Q: What does r²SCAN give for ZrRu6AlC2 [P4/mmm]?
A: The calculated density is 9.48 g/cm³, the energy above the lowest-energy combination of other phases is 113 meV per atom, the cohesive energy of the solid is 6.46 eV per atom and the electronic density of states at the Fermi level N(E_F) is 0.38 per eV per atom.

Q: What does r2SCAN+rVV10 give for BiRuO5 [P1]?
A: The calculated density is 5.87 g/cm³, the energy above the lowest-energy combination of other phases is 158 meV per atom and the cohesive energy of the solid is 4.28 eV per atom.